r-TiO2 (rutile phase), (101) film clamped to the lattice of MoO2, space group P1 by DFT (LDA) (remark: not checked against measurements) → strain energy relative to the unstrained cell 109.3 meV per formula unit, mean in-plane stress (positive for tension) 11.7 GPa, in-plane strain imposed via the basal lattice parameter (positive = tensile) 5.77 %, strain applied to the film plane via the c lattice parameter (tension positive) -5.52 %
quartz (SiO2) (space group P3_221), As-on-Si substitution next to a P-on-Si substitution, charge +1, spin 1/2, about C1 symmetry, nucleus: P with 4 O at 1.52 to 1.54 Å, part of the defect, 3.14 Å from the atom with the most spin by DD-PBE0 on HSE06 geometries (remark: this charge is never the stable one) → spin density integrated over the atom's Voronoi cell 0.006 electrons
cubic IrAl (space group Pm-3m), substitutional Zr on the Ir sublattice at an anti-phase boundary on (110), with a shift of 1/2[1-11], after sliding sideways from the ideal structure by DFT-r2SCAN → m_Zr away from the fault (bulk-like site) 0.81 Bohr magnetons
beta-Si3N4, 2c (on the threefold axis) N site by DFT-HSE06 → N-Si bond length (3 nearest Si atoms) 1.73 angstrom, N–Si bond-stretching force constant (3 nearest Si neighbours) 16.6 eV/Å²
dissociation of SiClN(CH3)2* into SiN(CH3)2* and Cl* on the Si-terminated TiSi(210) surface (lattice parameters b < c < a) by RPBE//rev-vdW-DF2 (remark: not checked against measurements) → reaction energy E_rxn, non-interacting separate adsorbates 0.06 eV
clean Rh(111), O atom (bonded to Mo, and to Rh of the surface; one of 2 alike) of intact adsorbed MoO2Cl2, coverage 1.01 per nm² by PBEsol ΔSCF on r2SCAN+rVV10 geometries (remark: its lab check passed, but had no case like this; at best metastable, as a reacted form is lower) → O 1s BE (vs. E_F, one-point calibration to experiment) 530.12 eV
polar orthorhombic (Pca21) ZrO2 with Ga on 12.5% of the cation sites and F on 6.25% of the anion sites, stress-free, one quasi-random Zr28Ga4O60F4 cell, uniform polarization reversal through the tetragonal structure by r2SCAN+rVV10 → anion switching displacement relative to the cations (mean) 0.420 angstrom, effective charge per anion over the polarisation reversal path -1.81 e
amorphous SiO2 containing one OH for every six silicon atoms (simulated as Si36O75H6), reaction Si-O + NH3 → Si-NH2 + H-O of one molecule with one Si-O bond, at one 1.61 Å bond picked as typical, with the attacked Si bonded to 4 O, and the leaving O to 2 Si at an angle of 156° to the bond, with the molecule beside it, before it reacts by r2SCAN+rVV10 (remark: the glass is a bond-switching model) → internuclear distance r between the attacked silicon and the leaving oxygen 1.61 angstrom, distance between the attacked Si and the N of the molecule 4.13 angstrom, distance d(N–H) between the molecule's N and the H being transferred 1.02 angstrom, distance between the leaving O and the transferred H 4.10 angstrom